First-principles data

| compound | space group | functional | result | lab value |
|---|---|---|---|---|
| ilmenite-type ZnGeO3 | R-3 | r2SCAN+rVV10 | vertical energy gap from the conduction band edge to the next band up 3.75 eV; smallest energy separation to the next band among states near the valence band maximum 0.00 eV; lowest hole effective mass in any crystal direction 1.76 mₑ; hole effective mass in the heaviest direction 4.51 mₑ; depth of the highest opposite-spin valence state below the valence band maximum 0.00 eV; splitting between the top two valence bands at the VBM 0.35 eV | - |
| BeGa2O4 | R-3, No. 148 | r2SCAN+rVV10 | vertical energy gap from the conduction band edge to the next band up 2.64 eV; smallest energy separation to the next band among states near the valence band maximum 0.00 eV; lowest hole effective mass in any crystal direction 1.48 mₑ; hole effective mass in the heaviest direction 47.79 mₑ; depth of the highest opposite-spin valence state below the valence band maximum 0.00 eV; splitting between the top two valence bands at the VBM 0.08 eV | - |
| CaSnF6 | P42/m | DFT (r2SCAN) | vertical energy gap from the conduction band edge to the next band up 1.05 eV; smallest energy separation to the next band among states near the valence band maximum 0.02 eV; lowest hole effective mass in any crystal direction 1.92 mₑ; hole effective mass in the heaviest direction 14.37 mₑ; depth of the highest opposite-spin valence state below the valence band maximum 0.00 eV; splitting between the top two valence bands at the VBM 0.08 eV | - |
| MgZn2Be3S6 | Pc | DFT (r2SCAN) | vertical energy gap from the conduction band edge to the next band up 0.25 eV; smallest energy separation to the next band among states near the valence band maximum 0.00 eV; lowest hole effective mass in any crystal direction 0.84 mₑ; hole effective mass in the heaviest direction 1.73 mₑ; depth of the highest opposite-spin valence state below the valence band maximum 0.00 eV; splitting between the top two valence bands at the VBM 0.03 eV | - |
| Li2SrGeS4 | I-42m | DFT (r2SCAN) | vertical energy gap from the conduction band edge to the next band up 2.23 eV; smallest energy separation to the next band among states near the valence band maximum 0.36 eV; lowest hole effective mass in any crystal direction 0.79 mₑ; hole effective mass in the heaviest direction 1.42 mₑ; depth of the highest opposite-spin valence state below the valence band maximum 0.00 eV; splitting between the top two valence bands at the VBM 0.44 eV | - |
| HoAsO4 | I41/amd | r2SCAN+rVV10 | vertical energy gap from the conduction band edge to the next band up 2.11 eV; smallest energy separation to the next band among states near the valence band maximum 0.00 eV; lowest hole effective mass in any crystal direction 2.39 mₑ; hole effective mass in the heaviest direction 5.66 mₑ; depth of the highest opposite-spin valence state below the valence band maximum 0.00 eV; splitting between the top two valence bands at the VBM 0.32 eV | - |
| TlGa2(BO3)3 | P-3c1, No. 165 | r2SCAN+rVV10 | vertical energy gap from the conduction band edge to the next band up 0.19 eV; smallest energy separation to the next band among states near the valence band maximum 0.00 eV; lowest hole effective mass in any crystal direction 2.16 mₑ; hole effective mass in the heaviest direction 47.74 mₑ; depth of the highest opposite-spin valence state below the valence band maximum 0.00 eV; splitting between the top two valence bands at the VBM 0.04 eV | - |
| NaAgSc2O4 | P63/mmc, No. 194 | r2SCAN+rVV10 | vertical energy gap from the conduction band edge to the next band up 0.16 eV; smallest energy separation to the next band among states near the valence band maximum 0.00 eV; lowest hole effective mass in any crystal direction 1.92 mₑ; hole effective mass in the heaviest direction 46.14 mₑ; depth of the highest opposite-spin valence state below the valence band maximum 0.00 eV; splitting between the top two valence bands at the VBM 0.00 eV | - |
| Ag20Bi3RuF32 | I-4, No. 82 | DFT (r2SCAN) | vertical energy gap from the conduction band edge to the next band up 0.62 eV; smallest vertical gap to the next band up among states near the conduction band edge 0.23 eV; energy of the lowest opposite-spin conduction state above the conduction band minimum 0.20 eV; lowest hole effective mass in any crystal direction 21.81 mₑ; splitting between the top two valence bands at the VBM 0.00 eV; smallest energy separation to the next band among states near the valence band maximum 0.00 eV | - |
| scandium tellurate | P321, No. 150 | r2SCAN+rVV10 | vertical energy gap from the conduction band edge to the next band up 0.37 eV; smallest energy separation to the next band among states near the valence band maximum 0.00 eV; lowest hole effective mass in any crystal direction 9.85 mₑ; hole effective mass in the heaviest direction 11.75 mₑ; depth of the highest opposite-spin valence state below the valence band maximum 0.00 eV; splitting between the top two valence bands at the VBM 0.14 eV | - |
| MgZnO2 | I41/amd, No. 141 | DFT (r2SCAN) | vertical energy gap from the conduction band edge to the next band up 3.42 eV; smallest energy separation to the next band among states near the valence band maximum 0.00 eV; lowest hole effective mass in any crystal direction 0.64 mₑ; depth of the highest opposite-spin valence state below the valence band maximum 0.00 eV; splitting between the top two valence bands at the VBM 0.02 eV | - |
| CsPrTeBr2 | Pnma | r2SCAN+rVV10 | vertical energy gap from the conduction band edge to the next band up 0.06 eV; smallest energy separation to the next band among states near the valence band maximum 0.00 eV; lowest hole effective mass in any crystal direction 0.74 mₑ; hole effective mass in the heaviest direction 5.24 mₑ; depth of the highest opposite-spin valence state below the valence band maximum 0.00 eV; splitting between the top two valence bands at the VBM 0.06 eV | - |
| BaB2Se6 | Cmce | r2SCAN+rVV10 | vertical energy gap from the conduction band edge to the next band up 0.42 eV; smallest energy separation to the next band among states near the valence band maximum 0.35 eV; lowest hole effective mass in any crystal direction 0.43 mₑ; hole effective mass in the heaviest direction 1.30 mₑ; depth of the highest opposite-spin valence state below the valence band maximum 0.00 eV; splitting between the top two valence bands at the VBM 0.44 eV | - |
| gallium arsenate | P2/c, No. 13 | r2SCAN+rVV10 | vertical energy gap from the conduction band edge to the next band up 1.97 eV; smallest energy separation to the next band among states near the valence band maximum 0.00 eV; lowest hole effective mass in any crystal direction 6.13 mₑ; hole effective mass in the heaviest direction 15.38 mₑ; depth of the highest opposite-spin valence state below the valence band maximum 0.00 eV; splitting between the top two valence bands at the VBM 0.05 eV | - |
| LiBaTeF | P4/nmm, No. 129 | r2SCAN+rVV10 | vertical energy gap from the conduction band edge to the next band up 0.50 eV; smallest energy separation to the next band among states near the valence band maximum 0.00 eV; lowest hole effective mass in any crystal direction 0.59 mₑ; hole effective mass in the heaviest direction 46.38 mₑ; depth of the highest opposite-spin valence state below the valence band maximum 0.00 eV; splitting between the top two valence bands at the VBM 0.00 eV | - |
| ScSbO4 | I41md, No. 109 | r2SCAN+rVV10 | vertical energy gap from the conduction band edge to the next band up 1.79 eV; smallest energy separation to the next band among states near the valence band maximum 0.34 eV; lowest hole effective mass in any crystal direction 1.86 mₑ; hole effective mass in the heaviest direction 1.89 mₑ; depth of the highest opposite-spin valence state below the valence band maximum 0.00 eV; splitting between the top two valence bands at the VBM 0.37 eV | - |
| Ag3InF6 | R-3, No. 148 | r2SCAN+rVV10 | vertical energy gap from the conduction band edge to the next band up 2.64 eV; smallest energy separation to the next band among states near the valence band maximum 0.00 eV; lowest hole effective mass in any crystal direction 16.35 mₑ; hole effective mass in the heaviest direction 34.85 mₑ; depth of the highest opposite-spin valence state below the valence band maximum 0.00 eV; splitting between the top two valence bands at the VBM 0.06 eV | - |
| Ba3In4O9 | R32, No. 155 | DFT (r2SCAN) | vertical energy gap from the conduction band edge to the next band up 2.72 eV; smallest energy separation to the next band among states near the valence band maximum 0.00 eV; lowest hole effective mass in any crystal direction 1.78 mₑ; hole effective mass in the heaviest direction 11.7 mₑ; depth of the highest opposite-spin valence state below the valence band maximum 0.00 eV; splitting between the top two valence bands at the VBM 0.42 eV | - |
| Ba6In2O8(O2) | I4/m, No. 87 | DFT (r2SCAN) | vertical energy gap from the conduction band edge to the next band up 1.30 eV; smallest energy separation to the next band among states near the valence band maximum 0.00 eV; lowest hole effective mass in any crystal direction 8.77 mₑ; hole effective mass in the heaviest direction 13.9 mₑ; depth of the highest opposite-spin valence state below the valence band maximum 0.00 eV; splitting between the top two valence bands at the VBM 0.09 eV | - |
| GeSbO3(AsO4) | P21 | r2SCAN+rVV10 | vertical energy gap from the conduction band edge to the next band up 2.55 eV; smallest energy separation to the next band among states near the valence band maximum 0.00 eV; lowest hole effective mass in any crystal direction 3.69 mₑ; hole effective mass in the heaviest direction 43.6 mₑ; depth of the highest opposite-spin valence state below the valence band maximum 0.00 eV; splitting between the top two valence bands at the VBM 0.29 eV | - |
| Na3TlF6 | P21/c, No. 14 | r2SCAN+rVV10 | vertical energy gap from the conduction band edge to the next band up 1.11 eV; smallest energy separation to the next band among states near the valence band maximum 0.00 eV; lowest hole effective mass in any crystal direction 10.16 mₑ; depth of the highest opposite-spin valence state below the valence band maximum 0.00 eV; splitting between the top two valence bands at the VBM 0.04 eV | - |
| beryllium silicon nitride | P41212, No. 92 | DFT (r2SCAN) | vertical energy gap from the conduction band edge to the next band up 0.57 eV; smallest energy separation to the next band among states near the valence band maximum 0.39 eV; lowest hole effective mass in any crystal direction 1.23 mₑ; hole effective mass in the heaviest direction 2.23 mₑ; depth of the highest opposite-spin valence state below the valence band maximum 0.00 eV; splitting between the top two valence bands at the VBM 0.45 eV | - |
| LaBiAl2O6 | Cmc21, No. 36 | DFT (r2SCAN) | vertical energy gap from the conduction band edge to the next band up 0.00 eV; smallest energy separation to the next band among states near the valence band maximum 0.10 eV; lowest hole effective mass in any crystal direction 1.40 mₑ; hole effective mass in the heaviest direction 3.96 mₑ; depth of the highest opposite-spin valence state below the valence band maximum 0.00 eV; splitting between the top two valence bands at the VBM 0.33 eV | - |
| SiC | P63 | DFT (r2SCAN) | vertical energy gap from the conduction band edge to the next band up 1.25 eV; smallest energy separation to the next band among states near the valence band maximum 0.20 eV; lowest hole effective mass in any crystal direction 0.32 mₑ; hole effective mass in the heaviest direction 1.48 mₑ; depth of the highest opposite-spin valence state below the valence band maximum 0.00 eV; splitting between the top two valence bands at the VBM 0.29 eV | SiC (phase not stated): hole mass = 1 m_e (mean value) |
| LiGaO2 | I41/amd | DFT (r2SCAN) | vertical energy gap from the conduction band edge to the next band up 2.59 eV; smallest energy separation to the next band among states near the valence band maximum 0.00 eV; lowest hole effective mass in any crystal direction 1.36 mₑ; hole effective mass in the heaviest direction 4.36 mₑ; depth of the highest opposite-spin valence state below the valence band maximum 0.00 eV; splitting between the top two valence bands at the VBM 0.03 eV | - |
| GaBrCl2 | Fddd, No. 70 | r2SCAN+rVV10 | vertical energy gap from the conduction band edge to the next band up 0.00 eV; smallest energy separation to the next band among states near the valence band maximum 0.00 eV; lowest hole effective mass in any crystal direction 0.68 mₑ; hole effective mass in the heaviest direction 4.98 mₑ; depth of the highest opposite-spin valence state below the valence band maximum 0.00 eV; splitting between the top two valence bands at the VBM 0.11 eV | - |
| lithium tellurate | Pbcn, No. 60 | r2SCAN+rVV10 | vertical energy gap from the conduction band edge to the next band up 0.89 eV; smallest energy separation to the next band among states near the valence band maximum 0.05 eV; lowest hole effective mass in any crystal direction 1.54 mₑ; hole effective mass in the heaviest direction 10.75 mₑ; depth of the highest opposite-spin valence state below the valence band maximum 0.00 eV; splitting between the top two valence bands at the VBM 0.38 eV | - |
| Sr2HfSiO6 | Fm-3m, No. 225 | DFT (r2SCAN) | vertical energy gap from the conduction band edge to the next band up 0.00 eV; smallest energy separation to the next band among states near the valence band maximum 0.00 eV; lowest hole effective mass in any crystal direction 1.85 mₑ; hole effective mass in the heaviest direction 1.85 mₑ; depth of the highest opposite-spin valence state below the valence band maximum 0.00 eV; splitting between the top two valence bands at the VBM 0.00 eV | - |